{"compound": "the gas-phase dissociation TeH(NiPr2) → TeH + NiPr2", "method": "B2GP-PLYP-D3(BJ)//ωB97X-D3(BJ)", "remark": "not checked against measurements", "bond dissociation energy at 0 K [eV]": 1.64}
{"compound": "gas-phase dissociation MnCp(CO)(NCMe) → MnCp(CO) + MeCN", "system": "NCMe: acetonitrile", "method": "B2GP-PLYP-D3(BJ)//ωB97X-D3(BJ)", "remark": "not checked against measurements; a ground state's spin is unsure; spin-contaminated", "bond dissociation energy at 0 K [eV]": 0.63}
{"compound": "gas-phase Cr(CO)5(OH2) fragmentation yielding Cr(CO)5 and H2O", "method": "r2SCAN-D4//ωB97X-D3(BJ)", "remark": "not checked against measurements", "bond dissociation energy at 0 K [eV]": 0.83}